Simulation summary

α-cristobalite SiO2(101) slab with single (Q3) silanols at a coverage of 4.9 nm⁻², O atom (in C3H9O4Si; bonded to C and Si; accepting an H bond from O) of the adsorbed product of the step O-SiHMe(OEt)* + O3 → O-SiMe(OEt)(OOOH)* (earlier: SiHMe(OEt)2 binds at O-H and loses OEt as EtOH), 0.61 nm⁻² coverage by PBEsol ΔSCF on r²SCAN+rVV10 geometries (remark: its lab check passed, but had no case like this; the product may have lower forms) → O 1s binding energy (referenced to the vacuum level of the adsorbate-free surface, calibrated to one measured line) 538.32 eV, O 1s binding energy shift relative to the substrate peak 0.38 eV
OH-terminated amorphous HfO2 (6.7 OH nm⁻²), surface O atom (bonded to 2 Hf, and to Ta of the adsorbate; 1.2 Å below the adsorbate-free surface's top heavy atom) beside the adsorbed product of the step O-H* + Ta(NMe2)5 → O-Ta(NMe2)4* + HNMe2, 0.84 nm⁻² coverage by PBEsol ΔSCF on r²SCAN+rVV10 geometries (remark: its lab check passed, but had no case like this; one small patch, and a learned potential made the glass; the product may have lower forms) → O 1s binding energy (referenced to the vacuum level of the adsorbate-free surface, calibrated to one measured line) 534.78 eV, O 1s binding energy shift relative to the substrate peak 0.27 eV